Simulation summary

crystal, system, functional, remark, result
dissociation of adsorbed PO into adsorbed O and adsorbed P on the Si-terminated (111) surface of C54 TiSi2, -, optB88-vdW//rev-vdW-DF2, the same calculation in rev-vdW-DF2 missed its lab check, "forward barrier Ea,fwd, referenced to the adsorbed reactant 0.17 eV"
reaction PhEt* → cyclo[C(CH2CH2)CHCHCHCHCH]* + H* on Ru(10-15), PhEt: ethylbenzene, rev-vdW-DF2, this method missed its lab check, "forward barrier Ea,fwd, referenced to the adsorbed reactant 0.38 eV; apparent activation barrier, referenced to the gas-phase reactant -2.32 eV"
CH3C(CH2)CH3(a) → CH3C(CH2)CH2(a) + H(a) on Al3Sc(111)-Al/Sc, -, optB88-vdW//rev-vdW-DF2, the same calculation in rev-vdW-DF2 missed its lab check, "forward barrier Ea,fwd, referenced to the adsorbed reactant 0.58 eV; apparent activation barrier, referenced to the gas-phase reactant -0.11 eV"
MoCl4* → MoCl3* + Cl* on Mo(110) already carrying 3.6 × 10¹⁴ C2H5/cm², 1.12 nm² cell, r2SCAN+rVV10//rev-vdW-DF2, the same calculation in rev-vdW-DF2 missed its lab check on clean surfaces' barriers; it may split as it lands; further bonds break past the saddle, "forward barrier Ea,fwd, referenced to the adsorbed reactant 0.23 eV"
reaction Ti(CH3CH(CH2)CH3)(N(CH3)2)2Cl* → Ti(CH3C(CH2)CH3)(N(CH3)2)2Cl* + H* on Al-terminated γ-TiAl(110), -, RPBE//rev-vdW-DF2, further bonds break past the saddle, "forward barrier Ea,fwd, referenced to the adsorbed reactant 1.50 eV"
dissociation of adsorbed Al(CH3)3Br into adsorbed Al(CH3)2Br and CH3 on the Al-terminated Al3Ta(110) surface, -, rev-vdW-DF2, this method missed its lab check, "forward barrier Ea,fwd, referenced to the adsorbed reactant 0.40 eV"
COOH(a) → CO2(a) + H(a) on TiN(100)-N/Ti, -, optB88-vdW//rev-vdW-DF2, the same calculation in rev-vdW-DF2 missed its lab check, "forward barrier Ea,fwd, referenced to the adsorbed reactant 1.08 eV"
the reaction BO* → B* + O* on Ru/Si-terminated CsCl-type RuSi(110), -, optB88-vdW//rev-vdW-DF2, the same calculation in rev-vdW-DF2 missed its lab check; the surface itself rearranges, "forward barrier Ea,fwd, referenced to the adsorbed reactant 2.30 eV"
dissociation of adsorbed HI into adsorbed H and adsorbed I on Si-terminated RhSi(011) with the MnP structure (b < a < c setting), -, rev-vdW-DF2, this method missed its lab check; the saddle is mainly another motion than the bond's breaking, "forward barrier Ea,fwd, referenced to the adsorbed reactant 0.19 eV; apparent activation barrier, referenced to the gas-phase reactant -0.28 eV"
CH3CHCH2(a) → CH3CHCH(a) + H(a) on RhAl(110)-Al/Rh, -, optB88-vdW//rev-vdW-DF2, the same calculation in rev-vdW-DF2 missed its lab check, "forward barrier Ea,fwd, referenced to the adsorbed reactant 0.73 eV; apparent activation barrier, referenced to the gas-phase reactant -0.25 eV"
the reaction NbI3* → NbI2* + I* on Si-terminated NbSi2(10-12), -, RPBE//rev-vdW-DF2, the surface itself rearranges, "forward barrier Ea,fwd, referenced to the adsorbed reactant 0.17 eV"
the reaction SiH2N(C(CH3)(NCH(CH3)2))(CH(CH3)2)* → SiHN(C(CH3)(NCH(CH3)2))(CH(CH3)2)* + H* on Ni/Si-terminated NiSi(111), -, rev-vdW-DF2, this method missed its lab check; the surface itself rearranges, "forward barrier Ea,fwd, referenced to the adsorbed reactant 0.17 eV"
reaction Co(CH3NC(CH2)NCH3)(Me-amd)* → Co(Me-amd)* + CH3NC(CH2)NCH3* on Si-terminated CoSi2(111), "Me-amd: N,N'-dimethylacetamidinate", RPBE//rev-vdW-DF2, "the barrier may be too low, as DFT didn't follow the whole path", "forward barrier Ea,fwd, referenced to the adsorbed reactant 0.94 eV"
AlH(CH3)Cl(a) → AlH(CH3)(a) + Cl(a) on IrAl(110)-Al/Ir, -, rev-vdW-DF2, this method missed its lab check; a bond is so stretched that an adsorbate may be little more than its pieces, "forward barrier Ea,fwd, referenced to the adsorbed reactant 0.25 eV"
reaction IrCp(CO)* → Ir(CO)* + (Cp)* on Si-terminated IrSi(011) (axes b < a < c), -, optB88-vdW//rev-vdW-DF2, the same calculation in rev-vdW-DF2 missed its lab check, "forward barrier Ea,fwd, referenced to the adsorbed reactant 0.41 eV"
CH3CH2CH2* → CH3CHCH2* + H* on Ir(111), -, rev-vdW-DF2, this method missed its lab check, "forward barrier Ea,fwd, referenced to the adsorbed reactant 0.37 eV"